Simulation summary

| compound | symmetry | expt. | functional | remark | E_f [eV/atom] |
|---|---|---|---|---|---|
| BiPdSb | P-1 | - | DFT-PBE | - | -0.24 |
| Mo3Se5S | Cm | - | PBE+D3(BJ) | - | -0.73 |
| Sr3Zr2RuO9 | P-3m1 | - | DFT-PBEsol | - | -2.85 |
| Sn2Ge2Hf3SiO16 | Pmm2 | - | DFT-r2SCAN | - | -2.57 |
| wurtzite gallium antimonide | P6_3mc | GaSb (F-43m): formation enthalpy -41.8 kJ/mol (298 K) | DFT (LDA) | doubtful: it includes the strain energy of another functional's geometry | -0.11 |
| Nb3As3IBr2 | Cm | - | MACE-MPA-0 (machine-learned potential) | - | -0.37 |
| NiFe2Se3 | P2_1/m | - | rev-vdW-DF2 | doubtful | -0.28 |
| 4H-silicon carbide | P6_3mc | formation enthalpy -66.6 kJ/mol (4H) | PET-OMAD-S+D3(BJ) (machine-learned potential) | - | -0.31 |